## double perovskite WMgCa2O6, (010) surface, 5.6-Å-thick slab
HISS+SOC results
calculated band gap: 5.0 eV